Crystal	Symmetry	System	Theory	Remark	Result	experimental value
ordered Sn0.5Ge0.5	P6_3mc, hexagonal	uniaxial [0001] strain of +2.4%	GFN1-xTB (tight binding)	-	volume per atom 28.5 Å^3/atom	-
Ta2O5	Cmmm, orthorhombic	-	r2SCAN+rVV10	doubtful: it includes the strain energy of another functional's geometry	ΔEf -3.12 eV/atom	Ta2O5 (phase not stated): formation enthalpy -2100 kJ/mol (298 K)
Pb5Ge2Si5	P3m1	-	DFT-LDA	-	lattice constant a 3.820 Å; c-axis lattice parameter 24.74 Å; density ρ 7.017 g cm⁻³; ⟨dNN⟩ 2.584 Å; min. Pb–1NN distance 2.626 Å; largest Pb–ligand distance in the first coordination shell 3.280 Å	-
ScPbSe2I	I-4m2	-	MACE-MPA-0 (machine-learned potential)	-	volume per atom 35.7 Å^3/atom	-
In2GeSiO7	Cm, monoclinic	-	GGA-PBEsol	-	ΔEf -1.99 eV/atom	-
FeIrP	Amm2	-	RPBE	-	DOS near EF (about ±0.2 eV) 0.371 states/eV per atom; spin polarization around the Fermi energy -64.04 %; maximum site-projected spin moment 2.489 Bohr magnetons	-
ordered Si0.5Ge0.5	P1, triclinic	-	GGA-PBE	-	largest Ge–ligand distance in the first coordination shell 2.528 Å	-
Ag6ZnIn	P4/mmm	-	GGA-PBE	-	ΔEf -0.03 eV/atom	-